Simulation summary

Calculations on Pb2ZrSnO6 (space group I4mm) with DFT-PBEsol yield an average volume per atom of 14.1 Å3/atom.